Simulation summary

At the r2SCAN+U level, triclinic Mg1 O6 Pd1 V2 (P1) shows a mean atomic volume of 10.8 Å3/atom.
At the r2SCAN meta-GGA level, the (11-20) surface of FeCoAl3 (P3m1) shows a specific surface energy of 1.61 J m⁻².
According to r2SCAN meta-GGA, the (112) face of tetragonal C2 Ce1 Si1 (I-42d) has a specific surface energy of 1.40 J m⁻².
At the r2SCAN meta-GGA level, orthorhombic O5 W1 Zn2 (P2_12_12) shows a mean atomic volume of 11.8 Å3/atom.
At the r2SCAN meta-GGA level, tetragonal Mg1 Ni2 Pd9 Te2 (P4/mmm) shows a ρ_calc of 9.76 g cm⁻³, a ΔE vs. competing phases of 48 meV per atom, an E_coh of 4.02 eV/atom and a density of states at the Fermi level of 0.33 per eV per atom.
According to r2SCAN meta-GGA, YSc4N5 (P-3m1) has a ρ_calc of 4.68 g cm⁻³, a ΔE vs. competing phases of 42 meV per atom and an E_coh of 6.51 eV/atom.
According to r2SCAN, with a whole hole, rhombohedral H3 Hf2 Mn3 Si1 (R3m) (element: Si, hole: whole) (remark: may be 1 to 2 eV off in a magnet with no gap) has a Si K-edge E_0 (first inflection, FCH) of 1839.5 eV, an energy of the first absorption maximum at the silicon K edge in the full-core-hole (FCH) approximation of 1845.4 eV and a position of the silicon K-edge absorption maximum in the full core-hole (FCH) approximation of 1845.4 eV.
At the HSE06 hybrid DFT level, orthorhombic Nb2 S4 V1 (Pbcm) shows a calculated minimum vertical gap between the valence and conduction bands of 0.65 eV.
At the r2SCAN0 level, cubic cesium metaphosphate (CsPO3) (P2_13) shows a calculated minimum vertical gap between the valence and conduction bands of 7.80 eV, a ρ_calc of 3.47 g cm⁻³ and a ΔE vs. competing phases of 31 meV per atom.
According to r2SCAN meta-GGA, orthorhombic Cu2 O2 Zn1 (Pca2_1) has a ρ_calc of 6.12 g cm⁻³, a ΔE vs. competing phases of 49 meV per atom, an E_coh of 3.90 eV/atom and a density of states at the Fermi level of 0.03 per eV per atom.
At the r2SCAN meta-GGA level, the (001) face of monoclinic ordered Sr0.5Ca0.5NdCo2 (Pm) shows a specific surface energy of 0.40 J m⁻².
At the r2SCAN+DMFT at 600 K with a fixed double counting, paramagnetic level, tetragonal Cu2 Ni2 Pd1 (I4/mmm) (double counting: fixed, bands: r2scan, kelvin: 600) shows a PM-state E_gap (DMFT) of 0.0 eV and a max. local √⟨m_z²⟩ (DMFT) of 0.98 μ_B.
According to r2SCAN meta-GGA, orthorhombic Ga2 Sn2 Ti1 (Fmmm) has a mean atomic volume of 23.1 Å3/atom.
Measurements on FeO (cubic, Fm-3m) find a shear modulus of 46.8 GPa (single crystal, isotropic average from single-crystal constants, nonstoichiometric wüstite, zero-pressure value of linear fit, GHz ultrasonic interferometry). At the r2SCAN+U level, FeO (C2/c) shows a shear modulus of 51 GPa and a Young's modulus of 137 GPa.
At the r2SCAN+rVV10 level, hexagonal As2 Be1 Ni2 (P6_3mc) (spin polarisation off) shows a ρ_calc of 6.95 g cm⁻³, an E_coh of 4.25 eV/atom and a density of states at the Fermi level of 0.356 per eV per atom.
At the r2SCAN+rVV10 level, monoclinic F1 Mg2 Se4 V1 (Pm) shows a mean atomic volume of 19.3 Å3/atom.
At the r2SCAN meta-GGA level, tetragonal Cr4 Lu1 Sc1 Si4 (P4/mmm) shows a magnetization M of 0.00 μ_B/atom.
At the r2SCAN+D4 level, S6O18 (R-3) shows a lattice energy U_L of 124.4 kJ/mol.
Experimentally, Cu3As (phase not stated) has a formation enthalpy of -2.8 kcal/mol (298 K). According to r2SCAN+rVV10, Cu3As (Cmcm) (no spin) has an E_f of 0.01 eV/atom.
According to r2SCAN meta-GGA, monoclinic ordered Ga1.5Al0.5O3 (C2) has a magnetization M of 0.00 μ_B/atom.
At the r2SCAN+rVV10 level, Ag2TeO2 (P-3m1) shows a mean atomic volume of 19.7 Å3/atom.
According to r2SCAN+rVV10, orthorhombic F2 Nb1 O4 V1 (Pna2_1) has a magnetization M of 0.00 μ_B/atom.
At the r2SCAN meta-GGA level, ZnAl2Si2 (Pmm2) shows a magnetization M of 0.00 μ_B/atom.
According to r2SCAN meta-GGA, the (0001) surface of La2MoO6 (P-3) has a specific surface energy of 0.66 J m⁻².